crystal & functional & unrelaxed work of separation [J/m²] & spacing [Å] & work function of the contact [eV] & change of vacuum level on adding the sheet [eV] \\
\hline
arsenene monolayer contacted by Bi(01-12) & r2SCAN+rVV10 & 0.338 & 3.352 & 4.145 & 0.156 \\